Calculated properties

r²SCAN+rVV10 predicts that the reaction [C4H9S]* + MoF6 → F* + [C4H9S]MoF5* at a full inhibitor layer of butanethiol (bound by BuSH → C4H9S* + ½ H2; 6.1 per nm²) on bare tungsten(110) (simulation cell cross-section 1.48 nm²) has a Bader charge of the reacting W atom at the transition state of 0.26 e, a Bader charge of the reacting S atom at the transition state of -0.60 e, a Bader charge of the reacting Mo atom at the transition state of 2.26 e and a Bader charge of the reacting F atom at the transition state of -0.76 e.